Simulation summary

When an O atom (bonded to 3 In and 1 Zn; 2.96 Å from the defect) at interstitial H (charge +1; as a hydroxyl; nearest metals Ga at 2.4 Å, Ga at 2.6 Å, In at 2.7 Å, Ga at 2.8 Å and Ga at 3.0 Å) in amorphous indium gallium zinc oxide with an atomic ratio of In:Ga:Zn = 2:3:1 is calculated with LAK on r²SCAN geometries (remark: such values missed their lab check; a learned potential made the glass; the sign means little, as η is near 1), the quadrupole coupling C_Q of ¹⁷O is -2.27 MHz.
We ran optB88-vdW//rev-vdW-DF2 on the reaction AlH(CH3)2* → AlH(CH3)* + CH3* on Al/Ir-terminated IrAl(110) precovered with 3.9 Al per nm² (1.02 nm² cell) (remark: this method puts whole depositions too far uphill; it may split as it lands; an adsorbed state may be short-lived) and found that its reaction energy (each species adsorbed separately) is -1.11 eV.
We ran PBE0-D3(BJ)/SMD//B3LYP-D4 on the solution-phase reaction HF + Si(OH)2(OSiH3)(CH2CH2CH2NH2) → SiF(OH)2(CH2CH2CH2NH2) + SiH3(OH) (solvent: water) (undissociated molecules at 1 mol/L in pure water, no explicit solvent) (remark: checked against only a few measurements; the continuum hydrates HF too weakly) and found that its Gibbs energy of reaction at 25 °C is -32.6 kJ/mol.
When a Si vacancy with added H near the interface of nitrided SiO2 on 4H-SiC(11-20) (2.2 Å into the 4H-SiC from interface 1) is calculated with HSE06 (remark: one site in one model; a broken-symmetry spin state), the net spin moment (charge state 0) is 1 μB, the length of the H atom's shortest bond, to N (charge state 0) is 1.011 Å, the intrinsic atomic orbital (IAO) charge of the H atom (charge state 0) is 0.31 e and the largest Hirshfeld spin of one atom, on C (charge state 0) is 0.57 μB.
We ran PBEsol on yttrium incorporated on the copper sublattice in theta-CuAl2 (I4/mcm) (remark: not checked against measurements) and found that its relaxation volume is 26.4 Å³, its slope of the formation energy with tensile biaxial strain in the (001) plane is -112 meV/%, its slope of the formation energy with tensile strain under uniaxial stress along [100] (minimum over orientations) is -53 meV/% and its slope of the formation energy with tensile strain under uniaxial stress along [100] (maximum over orientations) is -20 meV/%.
We ran r²SCAN ΔSCF on r²SCAN+rVV10 geometries on an F atom (in F3S; bonded to S; F-S 1.60 Å) of reacted SF4 (split into F3S (on O) and F (on Al)) on clean α-Al2O3(0001) surface (coverage 0.73 per nm²) (remark: not checked against measurements; other products may be lower) and found that its core-level F 1s binding-energy shift (relative to F bonded to S in gaseous SF4, a mean over 4 such atoms) is -1.88 eV, its initial-state part of the F 1s shift (relative to F bonded to S in gaseous SF4, a mean over 4 such atoms) is -0.36 eV and its final-state (screening) part of the F 1s shift (relative to F bonded to S in gaseous SF4, a mean over 4 such atoms) is -1.52 eV.
We ran r²SCAN+rVV10 with HSE06 band edges on ruthenium incorporated on the germanium sublattice in cristobalite-like GeSe2 (I-42d) (remark: a lower state may be missing) and found that its zero phonon line (hole capture at charge -1) is 1.51 eV, its relaxation energy (hole capture at charge -1) is 0.31 eV, its mean phonon energy (hole capture at charge -1) is 17 meV, its lower bound on the Huang Rhys factor (hole capture at charge -1) is 18.0, its classical barrier to nonradiative capture (hole capture at charge -1) is 1.14 eV and its emission width at 300 K (hole capture at charge -1) is 0.31 eV.
We ran transition-state theory on rev-vdW-DF2//r²SCAN+rVV10 on the etch step (*O)SiF3 + ClF3(g) → *OClF2 + SiF4(g) (ClF3 breaking the last Si-O back bond; once the site has reacted with 2 HF) on amorphous SiO2 with 4.1 F per nm² (at the Si that starts bonded to F at 1.56, F at 1.57, F at 1.57 and O at 1.60 Å, whose 1.60 Å bond breaks, 1.45 nm² cell) (remark: r2SCAN+rVV10 missed its lab check on barriers; a lower path may exist; one patch of a glass that a learned potential made; one site of one small amorphous model; the surface is metastable, as it has a lower form) and found that its log10 of the rate of crossing the barrier in s⁻¹ (from the gas at 1 Torr, per free site, 25 °C) is -14.8, its log10 of the rate of crossing the barrier in s⁻¹ (from the gas at 1 Torr, per free site, 250 °C) is -8.7, its log10 of the rate of crossing the barrier in s⁻¹ (from the gas at 1 Torr, per free site, 600 °C) is -5.2, its log10 of the rate constant of crossing the barrier in s⁻¹ (from the adsorbed state, 25 °C) is -10.6, its log10 of the rate constant of crossing the barrier in s⁻¹ (from the adsorbed state, 250 °C) is -1.6 and its log10 of the rate constant of crossing the barrier in s⁻¹ (from the adsorbed state, 600 °C) is 3.2.
When Sn in place of one Ni atom 4.3 Å below the Al-terminated NiAl(100) surface is calculated with BEEF-vdW on rescaled rev-vdW-DF2 geometries (remark: the same calculation in rev-vdW-DF2 missed its lab check on pure metals; the clean slab may be magnetic), the substitution energy (Sn taken from solid α-Sn, Ni returned to ferromagnetic solid Ni) is 3.57 eV.
We ran r2SCAN on TiO2 (I41/amd) (anatase structure, in tension along [110], other stresses relaxed) (remark: past the first instability in r2SCAN) and found that its true tensile stress (at 7.5% tensile strain) is 13.8 GPa, its true tensile stress (at 10% tensile strain) is 18.3 GPa, its true tensile stress (at 12.5% tensile strain) is 22.7 GPa, its true tensile stress (at 15% tensile strain) is 26.7 GPa, its true tensile stress (at 17.5% tensile strain) is 30.5 GPa and its true tensile stress (at 20% tensile strain) is 33.9 GPa.
We ran r²SCAN + defect scattering theory on the rearranged configuration of C initially on the Zr site in Si1 Zr2 (I4/mcm) (remark: not checked against measurements; a host atom left its site as it relaxed) and found that its residual resistivity in the dilute limit (averaged over directions) is 62.2 μΩ cm per at.%, its residual resistivity in the dilute limit (along a) is 76.9 μΩ cm per at.% and its residual resistivity in the dilute limit (along c) is 32.7 μΩ cm per at.%.
We ran LAK on r²SCAN geometries on an In atom (bonded to 6 O at 2.07 to 2.32 Å) in amorphous indium gallium zinc oxide with an atomic ratio of In:Ga:Zn = 5:1:6 (defect-free, quenched sample 5) (remark: such values missed their lab check, which had only other elements; a learned potential made the glass) and found that its quadrupole coupling C_Q of ¹¹⁵In is 184 MHz.